Ca2ZnBN3 [I4/mmm] by MACE-MPA-0 (machine-learned potential) (remark: doubtful: the cell and its end members may not have kept one structure) → ΔE_mix vs. P4/mmm Ca3BN3 and P4/mmm Zn3BN3 20.01 meV atom⁻¹